Computed values

Q: What does PBEsol on HSE06 geometries give for an N dangling bond (backed by two Si and one Ga) (charge -1; 1.1 Å into the amorphous Si3N4 from the interface at the Ga face (0001) of GaN; nearest its centre are N at 0.0 Å, Si at 1.7 Å and Si at 1.7 Å) in a stack of GaN/Si₃N₄ heterostructure formed on the polar surfaces of GaN (remark: atoms' shifts narrowly missed their lab check; one small model of the interface)?
A: The initial-state N 1s binding-energy shift caused by the defect (one atom 2.8 Å from the defect's centre, the highest in value of 3 sorts there) is -0.55 eV, the initial-state N 1s binding-energy shift caused by the defect (mean over 2 atoms 2.9 Å from the defect's centre, the lower in value of 2 sorts there) is -0.54 eV, the initial-state N 1s binding-energy shift caused by the defect (one atom 2.9 Å from the defect's centre, the higher in value of 2 sorts there) is -0.50 eV, the initial-state N 1s binding-energy shift caused by the defect (one atom 3.0 Å from the defect's centre) is -0.43 eV, the initial-state Si 2p binding-energy shift caused by the defect (one atom 3.1 Å from the defect's centre) is -0.58 eV and the initial-state N 1s binding-energy shift caused by the defect (one atom 3.1 Å from the defect's centre) is -0.44 eV.

Task: estimate the RPBE-D3(0) on r2SCAN+rVV10 geometries result for one F atom on free-standing monolayer 1H-MoS2 with one S vacancy in the upper face (where it lands from above).
Answer: net spin moment 1 μB

Q: What does PBEsol ΔSCF on r2SCAN+rVV10 geometries give for an Al atom (in C6H18AlN3; bonded to 3 N, and to Ge of the surface) of reacted Al(NMe2)3 (inserted into a surface Ge-Si bond) on Si₀.₅Ge₀.₅(100)-2×1 with 1 ML of H (one on every dimer atom) (θ = 0.82 nm⁻²) (remark: its lab check passed, but had no case like this; one random arrangement of the alloy; its calibration, in a metal, may not carry over; other products may be lower)?
A: The core-level Al 2p3/2 binding energy (from the vacuum level of the adsorbate-free surface, calibrated to one measured line) is 77.55 eV.

Q: What does ωB97X-D3(BJ) give for SiI₃CH₃ + HI → SiI₄ + CH₄ (gas-phase protonolysis)?
A: The activation entropy at 298 K and 1 bar (from separated reactants, singlet path) is -150.6 J/(mol K) and the zero-point contribution to the activation enthalpy (from separated reactants, singlet path) is 3.6 kJ/mol.

Task: estimate the r2SCAN+rVV10 result for initially bare diamond(100), with symmetric dimers (2×1), after adsorbing 7.9 HCl per nm² (1.01 nm² surface cell) (remark: r2SCAN+rVV10's magnetism here may be an artefact).
Answer: mean Bader charge before the modification (surface C bonded to 1 Cl of the added atoms) -0.04 e, mean Bader charge after the modification (surface C bonded to 1 Cl of the added atoms) 0.12 e, mean length of the intact back bonds to C before the modification (surface C bonded to 1 Cl of the added atoms) 1.469 Å and mean length of the intact back bonds to C after the modification (surface C bonded to 1 Cl of the added atoms) 1.566 Å

Q: What does r²SCAN give for rock salt AlN with Be on 16.7% of the cation sites and Zr on 16.7% of the cation sites (stress-free, one quasi-random Al32Be8Zr8N48 cell) (remark: not checked against measurements)?
A: The lattice constant a is 4.169 Å.

Task: estimate the r²SCAN result for an O atom (bonded to 3 In; to 3 In and 1 Zn without the defect; 2.77 Å from the defect) at an O vacancy holding one H (charge +1; as H on metal; the missing O was bonded to 3 In; nearest metals In at 2.0 Å, In at 2.3 Å, In at 2.4 Å, In at 3.1 Å and In at 3.2 Å) in amorphous In-Zn-O with In:Zn = 2:1 (remark: such values missed their lab check; a learned potential made the glass; the structure isn't a minimum in HSE06).
Answer: quadrupole coupling C_Q of ¹⁷O 4.57 MHz and field-gradient asymmetry η 0.62

Q: What does PBEsol (partly with r2SCAN force constants) + T-matrix and Boltzmann transport give for copper on the gallium site (Cu_Ga) in wurtzite GaN in P6₃mc (1×10^20 uncharged defects per cm³, each with 2 unpaired electrons) (remark: the same calculation in r2SCAN missed its lab check; leaves out scattering by the defect's spin or reorientation; rough, as its electronic state depends on the k-points; sensitive to a small gap between the defect's levels)?
A: The lattice thermal conductivity at 300 K (perpendicular to c) is 73.1 W/(m K) and the lattice thermal conductivity at 300 K (along c) is 73.7 W/(m K).

Q: What does one-shot HSE06 on r2SCAN+rVV10 orbitals and geometries give for a free-standing (110) film of 6 cation layers cut from rutile (P42/mnm) GeO2 (2×1 cell, bare, doped with 2 N for O and 1 O vacancy per 36 Å² cell, dopants in the middle layers) (remark: not checked against measurements)?
A: The solution energy (taking up NH3 and giving off H2O) is 2.288 eV per N.

Task: estimate the DD-PBE0 on r2SCAN geometries result for an extra Zn atom in borophosphosilicate glass with 3 B and 2 P per 14 Si (charge state q = +1, electron chemical potential at midgap, average over the cells' most stable sites) (remark: not checked against measurements; the glass is a bond-switching model).
Answer: solution energy (against a free Zn atom) -0.72 eV

Task: estimate the r2SCAN+rVV10 result for AlN with dual cation substitution by Mg (16.7%) and Ti (16.7%) in the layered-hexagonal (h-BN-type) phase, layers held planar (wz (0001) in-plane lattice, ε_∥ = -1%, 1 SQS, Al₃₂Mg₈Ti₈N₄₈) (remark: the same calculation in HSE06 missed its lab check).
Answer: theoretical band gap (counting any defect levels) 0.7 eV

Q: What does r2SCAN+rVV10//rev-vdW-DF2 give for Al(C2H5)Cl2 adsorbed on Al/Cu-terminated θ-CuAl2(101) (remark: the same calculation in rev-vdW-DF2 missed its lab check)?
A: The adsorption energy (negative if bound) is -1.72 eV and the formation energy (against Al(s), CH4(g), HCl(g) and H2(g)) is -2.38 eV.

Q: What does HSE06 on r2SCAN geometries give for a Zn atom (bonded to 4 O; 3.82 Å from the defect) at an O vacancy holding one H (charge +1; as H on metal; the missing O was bonded to 1 In and 2 Zn; nearest metals Zn at 1.8 Å, Zn at 1.9 Å, In at 2.4 Å, In at 3.4 Å and Zn at 3.5 Å) in amorphous In-Zn-O with In:Zn = 1:1 (remark: such values missed their lab check; a learned potential made the glass)?
A: The quadrupole coupling C_Q of ⁶⁷Zn is 17.9 MHz.

Q: What does PBEsol on r2SCAN geometries give for calcium diffusing by the vacancy mechanism in Pd₂Si in P6̄2m (Pd-site species + V_Pd pair, chemical-potential range cut off by elemental precipitation or spontaneous vacancies, stability against other compounds not imposed) (remark: the same calculation in r2SCAN missed its lab check; diffusion in real samples may be far faster)?
A: The activation energy of diffusion with equilibrium vacancies (Pd-rich) is 2.83 eV and the activation energy of diffusion with equilibrium vacancies (Si-rich) is 1.68 eV.

Task: estimate the TASK result for an O vacancy near the interface of Al2O3 on Ga-terminated GaAs(001) (0.1 Å into the amorphous Al2O3 from interface 2, the lower cation-terminated (001) face of GaAs against Al2O3, at a site bonded to 1 Al + 2 Ga) (remark: one site in one model; the same calculation in HSE06 missed its lab check).
Answer: transition level above valence band of GaAs (0/-1) 1.43 eV

Q: What does G0W0@ωB97X-D3(BJ)//ωB97X-D3(BJ) give for gaseous NiCl2(C2H4) (name: dichloro(ethylene)nickel) (remark: not checked against measurements)?
A: The binding energy of occupied level 13 (counted from the highest, with levels of like energy grouped) is 12.7 eV, the binding energy of occupied level 14 (counted from the highest, with levels of like energy grouped) is 13.2 eV, the binding energy of occupied level 15 (counted from the highest, with levels of like energy grouped) is 13.3 eV, the binding energy of occupied level 16 (counted from the highest, with levels of like energy grouped) is 13.5 eV, the binding energy of occupied level 17 (counted from the highest, with levels of like energy grouped) is 13.9 eV and the binding energy of occupied level 18 (counted from the highest, with levels of like energy grouped) is 14.2 eV.

Task: estimate the PBEsol result for one Pt adatom at the A step of Ru(0001), the step with a square microfacet (remark: the same calculation in r2SCAN+rVV10 missed its lab check on barriers).
Answer: hopping barrier on the upper terrace 0.321 eV, hopping barrier along the step's foot 0.831 eV, barrier for descending the step by a hop, from its upper edge 0.694 eV, Ehrlich-Schwoebel barrier by a hop (descent saddle less terrace saddle) 0.254 eV, barrier for descending the step by exchange, from its upper edge 0.792 eV and Ehrlich-Schwoebel barrier by exchange (descent saddle less terrace saddle) 0.352 eV

Q: What does HSE06 give for interstitial H near the orthorhombic HfO₂(100)/amorphous SiO₂ interface (amorphous SiO₂ layer, 0.7 Å away from interface 1, bonded to 1 oxygen when the charge is +1 and to 1 silicon when it is -1) (remark: one site in one model; a metastable level; this method missed its lab check)?
A: The transition level above valence band of orthorhombic HfO2 (0/-1) is 0.95 eV, the transition level below conduction band of orthorhombic HfO2 (0/-1) is 5.08 eV, the transition level above valence band of amorphous SiO2 (0/-1) is 1.50 eV and the transition level below conduction band of amorphous SiO2 (0/-1) is 5.98 eV.

Task: estimate the rev-vdW-DF2 result for solid-phase Os₃(CO)₁₀ClH (molecular crystal, space group P1̄, Z = 2 in the primitive cell).
Answer: density 3.570 g/cm³ and lowest optical phonon wavenumber at Γ 15 cm-1

Q: What does r²SCAN give for the germanium-silicon pair (Ge_Al–Si_Al) in wurtzite AlN (in the q = 0 charge state)?
A: The Bader charge of N (one atom 1.6 Å from the defect's centre) is -2.38 e, the Bader charge of N (one atom 2.2 Å from the defect's centre) is -2.20 e, the Bader charge of N (mean over 2 atoms 2.3 Å from the defect's centre) is -2.40 e, the Bader charge of Al (one atom 2.6 Å from the defect's centre) is 2.42 e, the Bader charge of N (mean over 2 atoms 3.2 Å from the defect's centre) is -2.20 e and the Bader charge of N (one atom 3.3 Å from the defect's centre) is -2.39 e.

Q: What does r²SCAN give for an La atom inserted into amorphous HfO₂ (in charge state +3, mean value across supercells) (remark: a learned potential made the glass)?
A: The Bader charge of La (at the transition state of migration) is 2.06 e, the net spin moment (at the transition state of migration) is 0.0 μB, the distance from La to its nearest atom (at the transition state of migration) is 2.17 Å and the strain energy of the glass (at the transition state of migration) is 8.37 eV.

Q: What does HSE06-D3(BJ)//r2SCAN+rVV10 give for the etch step *Zn + *OH + HF(g) + NH3(g) → *Zn-F + H2O(g) + NH3(g) (HF turning OH into H2O, with NH3 as the proton's relay) on hydroxylated wurtzite ZnO(0001) (5.6 nm⁻² bridging OH) (1.08 nm² surface cell) (remark: the polar slab has an unscreened field; the saddle covers only a later part of the step)?
A: The theoretical gap of the thin slab with its surface states (at the transition state) is 2.89 eV.

Task: estimate the HSE06 result for rhodium on the indium site (Rh_In) in bixbyite In₂O₃ (at the In site with 6 O neighbors (average distance 2.18 Å), spin moment 2 μB in the +2 charge state and 1 μB in the +1 charge state) (remark: such values missed their lab check).
Answer: emission width at 0 K (electron capture at charge +2) 0.47 eV

Task: estimate the optB88-vdW//rev-vdW-DF2 result for O3 adsorbed on Rh(100) (remark: the same calculation in rev-vdW-DF2 missed its lab check; a stray imaginary mode, so a lower structure may lie near; some starts fell apart, so it may be short-lived).
Answer: adsorption energy (negative if bound) -3.22 eV and formation energy (against H2O(g) and H2(g)) 5.30 eV

Q: What does RPBE on rescaled r2SCAN geometries give for a self-supporting film (orientation (100), thickness 0.22 nm) of TaN in Fm3̄m (conduction along [011] at 300 K, thickness of 1 atomic plane) (remark: not checked against measurements)?
A: The ballistic conductance per width (Fermi level shifted by -0.2 eV) is 4.07 G₀/nm, the ballistic conductance per width (Fermi level shifted by -0.1 eV) is 4.25 G₀/nm, the ballistic conductance per width (Fermi level shifted by +0.1 eV) is 4.87 G₀/nm and the ballistic conductance per width (Fermi level shifted by +0.2 eV) is 5.15 G₀/nm.

Task: estimate the rev-vdW-DF2 result for the band of the Si-O stretch of O bonded to Mo and Si (mixed with the Mo-O stretch of O bonded to Mo and Si; one mode per cell) at the reacting site before the step O-H* + O-MoO2Cl* → (O)2MoO2* + HCl (earlier: MoO2Cl2 binds at O-H and loses Cl as HCl) on Si(100)-(2×1):H,OH (one of each per dimer, OH at the same end of every dimer in a row) (cell area 1.2 nm²).
Answer: harmonic wavenumber 534 cm-1

Task: estimate the ωB97X-D3(BJ) result for an intermediate formed when IrCl(CO)₃ undergoes gas-phase ligand exchange with SiH₂Cl₂ to yield IrH(CO)₃ and SiHCl₃ (S = 0, has the new Ir–H bond and the Ir–Cl bond to be cleaved, lacks the other reacting bonds).
Answer: entropy at 298 K and 1 bar relative to the separated reactants -169.4 J/(mol K), Ir-Si distance (additional bond between the two reactants) 2.38 Å, Ir-Si Mayer bond order (additional bond between the two reactants) 0.75 and total Hirshfeld charge on the first reactant's atoms 0.16 e

Q: What does r2SCAN+rVV10 give for one Xe atom in amorphous SiBCN containing 8 atomic percent hydrogen (modeled as Si₂₈B₂₄N₅₄C₈H₁₀) (at one cell's bottleneck, in a ring of 5 Si, 4 B, 1 C and 8 N atoms, centred 1.65 Å from the nearest atom of the undisturbed glass, closest contact Xe to H 2.00 Å, at the transition state) (remark: the glass is a bond-switching model)?
A: The harmonic wavenumber of the guest with the glass held still (highest mode) is 170 cm-1 and the harmonic wavenumber of the guest with the glass held still (2nd highest mode) is 90 cm-1.

Q: What does r2SCAN ΔSCF on r2SCAN+rVV10 geometries give for a Cl atom (bonded to N of the surface) of reacted ClF3 (split into Cl (on N) and 3 × F (on Si)) on bare (0001) face of beta-Si₃N₄ (θ = 0.67 nm⁻²) (remark: not checked against measurements; the surface is metastable, as it has a lower form; other products may be lower)?
A: The initial-state part of the Cl 2p3/2 shift (relative to Cl bonded to 3 F in gaseous ClF3) is -3.93 eV.

Q: What does optB88-vdW//rev-vdW-DF2 give for the reaction SiH₃Cl* → SiH₂Cl* + H* on Ni-terminated δ-Ni₂Si(100) (axes b < a < c) precovered with 2.9 PF₃ per nm² (surface cell area 1.05 nm²) (remark: the same calculation in rev-vdW-DF2 missed its lab check on clean surfaces' barriers)?
A: The energy of the transition state relative to the gas-phase reactant is -1.57 eV and the energy of the transition state less that on the clean surface, both relative to the gas is 0.08 eV.

Q: What does r2SCAN on HSE06 geometries give for the fluorine-lithium pair (F_O–Li_Ga) in beta-Ga₂O₃ in C2/m (charge 0, spin 1/2, on the Ga site with 4 O at a mean 1.84 Å and the O site with 3 Ga at a mean 1.91 Å, about C1 symmetry, nucleus: Ga with 4 O at 1.83 to 1.86 Å, 3.33 Å from the atom with the most spin)?
A: The quadrupole coupling eQVzz/h of ⁶⁹Ga is 15.7 MHz and the net spin on the atom (in its Voronoi cell) is -0.002 electrons.

Q: What does PW6B95-D3(BJ)//ωB97X-D3(BJ) give for the gas-phase ligand exchange InHCl2 + BH3 → InH2Cl + BH2Cl (remark: not checked against measurements)?
A: The reaction enthalpy at 298 K is 6.7 kJ/mol.